Task: estimate the r2SCAN meta-GGA result for a disordered solid solution of GdDyO3 in Ia-3.
Answer: average sphere-integrated spin moment magnitude per Gd atom without Dy 4f moments 6.85 μ_B